Calculated properties

| formula | space group | system | method | remark | result |
|---|---|---|---|---|---|
| the aqueous cleavage of the Hf-O bond of Hf(OH)3-OHf(OH)3 (a cluster model of HfO2) by H3PO4 | - | 1 further explicit water, etchant at 1 mol/L, a path on which the metal first binds the new group | r2SCAN-D4/SMD//B3LYP-D4 | this method missed its lab check; includes the metal's uptake of water; the metal may hold too few waters; forms with a further bridge, which can be much lower, were left out | complexation free energy at 25 °C (reactant complex minus separated reactants) -55.4 kJ mol⁻¹; ΔG for forming the first intermediate, with the bond unbroken and a new non-water ligand on the metal, from the separate reactants at 25 °C -103.8 kJ mol⁻¹; TS2 free energy referenced to the free reactants (H-transfer step, T = 25 °C) -88.3 kJ mol⁻¹; G(INT2) − G(separated reactants) at 25 °C (bond intact, new non-aqua ligand on the metal) -99.4 kJ mol⁻¹; G(TS3, Hf-O forming) − G(separated reactants) at 25 °C -82.7 kJ mol⁻¹; third-intermediate free energy relative to infinitely separated reactants (non-water ligand added to the metal, bond still intact, T = 25 °C) -105.3 kJ mol⁻¹ |
| hydroxyl-covered monoclinic HfO2(-111) with OH densities of 2.3 nm⁻² (terminal) and 2.3 nm⁻² (bridging) | - | Ga atom (bonded to 3 Cl, and to O of the surface) of intact adsorbed GaCl3, surface coverage 0.76 nm⁻² | r2SCAN on r2SCAN+rVV10 geometries | - | Bader charge on Ga in the ground state 1.71 e; QTAIM charge of Ga in the presence of the core hole, including the hole's charge 2.02 e; increase in the adsorbate's Bader electron population with the core hole (an overestimate of the charge transfer) 0.23 |
| amorphous Al2O3 surface with F at an areal density of 7.2 atoms/nm² | - | intact adsorbed SiH2I2, surface coverage 0.90 nm⁻² | r2SCAN on r2SCAN+rVV10 geometries | one small patch, and a learned potential made the glass; the surface is metastable, as it has a lower form | change in vacuum level on adsorption (after minus before) -0.60 eV |
| HfO4Zr | Pc | Si atom occupying a Hf lattice site adjacent to a Si atom occupying a Hf lattice site, ferroelectric orthorhombic phase with alternating (001) planes of Hf and Zr, q = -1, S = 1/2, near-C1 symmetry | DD-PBE0 on HSE06 geometries | this charge is never the stable one | total spin population on the Hf atoms 0.10 electrons; total spin population on the O atoms 0.27 electrons; total spin population on the Si atoms 0.00 electrons; total spin population on the Zr atoms 0.63 electrons |
| Ge-Ge bond cleavage by F⁻ in the germanium cluster model Ge(GeH3)(OH)F-GeH3 in water | - | 3 extra explicit H2O, [etchant] = 1 M, associative pathway | r2SCAN-D4/SMD//B3LYP-D4 | this method missed its lab check | complexation free energy at 25 °C (reactant complex minus separated reactants) 19.5 kJ mol⁻¹; activation free energy from the separated reactants to the first transition state (Ge–F bond formation) at 25 °C 22.9 kJ mol⁻¹; relative Gibbs energy of intermediate 1 (adduct, 25 °C, separated reactants = 0) 11.9 kJ mol⁻¹; Gibbs energy of the second transition state relative to the separated reactants (Ge-O forms and Ge-Ge breaks, 25 °C) 122.4 kJ/mol; Gibbs free energy change at 25 °C from the separated reactants to the second intermediate, with the bond broken and a new group bonded to the central atom 99.3 kJ mol⁻¹; G_rel of the 3rd TS (H transfer, T = 25 °C, zero at separated reactants) 96.9 kJ mol⁻¹ |
| tetragonal O3PbTi | P4mm | Cl in an interstitial position | HSE | a lower state may be missing; the guest may have taken a host atom's site; a charge may not be stable; a further charge may be stable; this method missed its lab check | most positive thermodynamically stable charge state 3 e |
| polar orthorhombic (Pca21) HfO2 with Sc on 6.25% of the cation sites and H on 3.12% of the anion sites | - | stress-free, one quasi-random Hf30Sc2O62H2 cell | r²SCAN | not checked against measurements | average ion-clamped dielectric constant ε_∞ 4.72 |
| the reaction CH3CH2I* → CH3CHI* + H* on Ir(111) precovered with 7.8 CO per nm² | - | 1.03 nm² cell | rev-vdW-DF2 | the barrier may be too high, as the path starts above the reactants' lowest state; the layer rearranges into a higher form than its reference, and a lower one may exist | breaking C-H bond distance at the TS 1.43 Å; modulus of the imaginary harmonic frequency of the transition structure on a rigid slab 661 cm-1; net Bader charge on the adsorbate in the activated complex 0.33 e; ZPE correction to E_a,fwd -0.15 eV |
| the aqueous cleavage of the Si-Si bond of SiF3-Si(SiH3)(GeH3)2 (a cluster model of SiGe) by OH⁻ | - | 3 further explicit waters, etchant at 1 mol/L, associative path | LC-ωPBE-D3(BJ)/SMD//B3LYP-D4 | this method missed its lab check; in ωB97M-V/SMD it lies below a neighboring minimum, so is no barrier from that side | G_rel of the 3rd TS (H transfer, T = 25 °C, zero at separated reactants) -11.7 kJ mol⁻¹ |
| amorphous oxide with a metal composition of In:Ga:Zn = 3:1:1 | - | O atom (bonded to 1 In, 1 Ga and 2 Zn at 1.97 to 2.14 Å), non-defective cell, melt-quench realization 7 | r²SCAN | such values missed their lab check; a learned potential made the glass | ¹⁷O C_Q -1.81 MHz; quadrupolar asymmetry parameter η_Q 0.65 |
| rutile GeO2 | P42/mnm | Y atom occupying a Ge lattice site, charge 0, spin 1/2, about Cs symmetry, nucleus: O with 3 Ge at 1.88 to 1.93 Å, 2.58 Å from the atom with the most spin, mean of 2 alike | HSE | - | isotropic hyperfine interaction with the oxygen-17 nucleus -7.20 MHz; anisotropic ¹⁷O hyperfine coupling constant b (A∥ = a + 2b) -7.85 MHz; ¹⁷O quadrupole coupling constant 7.60 MHz; electric field gradient asymmetry parameter 0.13; N↑ − N↓ in the atom's Voronoi cell 0.041 electrons; atomic s spin population ρ_s (PAW sphere) 0.001 electrons |
| isolated neutral Hf–Hg atom pair | - | lowest unrestricted SCF solution located | scalar-relativistic Hartree-Fock | unlike r2SCAN's | number of spin-up minus spin-down electrons with the atoms 0.7 Å apart 4; number of spin-up minus spin-down electrons with the atoms 0.8 Å apart 4; number of spin-up minus spin-down electrons with the atoms 2.2 Å apart 4; number of spin-up minus spin-down electrons with the atoms 2.4 Å apart 4 |
| hexagonal La2O3 | P-3m1 | Zr on La's site next to a vacancy of O, charge -2, spin 3/2, on the O site with 4 La at a mean 2.39 Å, about C3v symmetry, nucleus: O with 5 La at 2.44 to 2.80 Å, 5.24 Å from the atom with the most spin, mean of 3 alike | r2SCAN on HSE06 geometries | in a test radical the isotropic part was over 25% off the all-electron value | isotropic hyperfine interaction with the oxygen-17 nucleus 1.04 MHz; anisotropic ¹⁷O hyperfine coupling constant b (A∥ = a + 2b) 0.20 MHz |
| hydroxylated wurtzite ZnO(10-10) with 3.0 singly coordinated (terminal) OH, 3.0 bridging OH and 3.0 H2O per nm² | - | reaction O-H* + SiH2Cl2 → O-SiH2Cl* + HCl (first ligand exchange), lateral cell area of 1.34 nm² | HSE06-D3(BJ)//r2SCAN+rVV10 | not checked against measurements | E_ads before reaction (negative = bound) -1.12 eV; reaction energy ΔE, separated reactants → separated products -0.44 eV; energy of the separated products relative to the separated reactants, at the best site found -0.50 eV; E(adsorbed products) − E(separated reactants), before desorption -0.73 eV; ΔE_des of the gaseous product 0.28 eV |
| diamond cubic Si | Fd-3m | Bi on Si's site next to Sb on Si's site, net spin 1 μB at charge +1 and 0 μB at charge 0 | DD-r2SCAN | it has rearranged away from the named sites; the pair isn't bound at some charges; such values missed their lab check | Franck–Condon shift d_FC in charge state +1, from the geometry of charge state 0 0.41 eV |
| rs-BaO (16-f.u. supercell, 4 Ba replaced with Ca) | - | one stress-free quasi-random supercell, space group: P1, pseudocubic axes: a ≤ b ≤ c, single domain, temperature: 0 K, strain: fixed | LDA | the same calculation in r2SCAN+rVV10 missed its lab check; the cell is polar, so this may be a frozen ferroelectric's response | directionally averaged static relative permittivity ε_r 35.5; static relative permittivity along the a axis 48.7; static permittivity ε_b 34.2; static dielectric constant along c 23.6 |
| aqueous-phase [CeF3(OH)(H2O)2]− | - | roughly octahedral, doublet | ωB97M-V/SMD//B3LYP-D4 with no outer waters | - | HOMO level -7.793 eV; ε_LUMO (orbital may be diffuse) 0.491 eV; implicit solvation energy -307.6 kJ mol⁻¹; molecular dipole moment referenced to the center of mass 7.42 D |
| N5Ta4 | I4/m | diffusion of interstitial Sn | r²SCAN | not checked against measurements | E_m along [001] 4.81 eV; upper bound on the 3D migration barrier 5.16 eV; transition-state solution energy of Sn, highest saddle, vs. elemental bulk Sn 10.19 eV |
| amorphous Al2O3 capacitor with TaN(001) electrodes and 4.8 excess O atoms per nm² | - | O atom (bonded to 1 Si at 1.72 Å and 2 Al at 1.84 Å; bonded to the added Si; 3.9 Å into the amorphous Al2O3 from the electrode's outer plane) at Si on Al's site (2.9 Å into the amorphous Al2O3 from the electrode's outer plane) in a stack | PBEsol ΔSCF on r2SCAN geometries | atoms' shifts narrowly missed their lab check; one small model of the interface; the stack has a lower, rebuilt form | O 1s core-level shift relative to the same atom in the defect-free structure 0.88 eV; initial-state term of ΔE_B(O 1s) relative to the same atom in the defect-free model 0.85 eV; contribution of final-state screening to the oxygen 1s XPS shift compared with the same atom without the defect 0.03 eV |
| polar orthorhombic (Pca21) Hf0.75Zr0.25O2 with Y on 12.5% of the cation sites and compensating vacancies on 3.12% of the O sites | - | stress-free, one quasi-random Hf21Zr7Y4O62 cell | r2SCAN+rVV10 | - | effective coordination number of Y 6.8; average first-shell bond length of Y 2.286 Å; effective coordination number of Hf 6.5; average first-shell bond length of Hf 2.124 Å; effective coordination number of Zr 6.5; average first-shell bond length of Zr 2.142 Å |
| Si(OEt)4 adsorbed on bare GaN(10-10) | - | 0.55 intact molecules per nm² | r2SCAN+rVV10 | partly dissociated, with a bond stretched by over 18% | shortest O(adsorbate)-Ga(surface) bond length 1.89 Å; shortest Si(adsorbate)-N(surface) bond length 1.77 Å; maximum adsorption-induced Si–O bond length change 0.311 Å; maximum adsorption-induced C–O bond length change 0.028 Å; maximum adsorption-induced C–H bond length change 0.010 Å |
| amorphous In-Ga-Zn oxide (In:Ga:Zn = 1:2:1) | - | O atom (bonded to 2 Ga and 2 Zn; 2.74 Å from the defect) at an O vacancy holding one H (charge +1; as H on metal; the missing O was bonded to 2 Ga and 1 Zn; nearest metals Ga at 1.6 Å, Zn at 2.6 Å, Ga at 2.7 Å, Ga at 2.9 Å and Ga at 3.1 Å) | HSE06 on r2SCAN geometries | such values missed their lab check; a learned potential made the glass | ¹⁷O C_Q 1.70 MHz |
| GaP (F-43m) with O replacing 1.56% of the P atoms (3.9×10²⁰ cm⁻³) | - | non-SOC calculation, ordered array of neutral impurities, host at its undoped r2SCAN lattice constants | r²SCAN | not checked against measurements; one dopant per cell can't show mixed charge states | number of free carriers each dopant contributes to the host bands 0.00 |
| Al/F co-substituted polar orthorhombic Hf0.5Zr0.5O2, Al at 6.25% of the cation sublattice and F at 3.12% of the anion sublattice | - | fully relaxed at zero stress, one Hf15Zr15Al2O62F2 special quasirandom structure, uniform switching path that exchanges the polar and spacer layers | r2SCAN+rVV10 | this method missed its lab check; another path to the same state is lower; real films switch at far lower fields | intrinsic E_c from the steepest slope of the path (forward) 12.7 MV/cm; intrinsic coercive field from the maximum slope of the switching path, backward 9.2 MV/cm |